Computed values

methylated amorphous SiO2 (a model of SiOCH), with 2.8 Si-CH3 and 1.4 OH per nm², HfCl4 adsorbed on a full inhibitor layer of bis(dimethylamino)dimethylsilane (bound by SiMe2(NMe2)2 + H* → SiC4H12N* + C2H7N; 0.7 per nm²), 1.45 nm² cell / optB88-vdW//r²SCAN+rVV10 (remark: not checked against measurements; one patch of a glass that a learned potential made; the slab may have a lower form) / ΔE_ads for the molecularly adsorbed state (negative = stable) -0.65 eV